Task: estimate the HSE06 hybrid DFT result for hydrogen in an interstitial position adjacent to nitrogen in an interstitial position in 4H-silicon carbide [P6₃mc, no. 186] (4H polytype, charge +1, spin 1/2, about Cs symmetry, nucleus: C with 4 Si at 1.84 to 1.91 Å, 2.7 Å from the atom with the most spin, mean of 2 alike).
Answer: ¹³C Fermi contact term a 15.1 MHz, ¹³C anisotropic hyperfine parameter b (A∥ = a + 2b) 3.23 MHz, N↑ − N↓ in the atom's Voronoi cell 0.028 electrons, N_s↑ − N_s↓ in the atom's PAW sphere 0.003 electrons and N_p↑ − N_p↓ in the atom's PAW sphere 0.015 electrons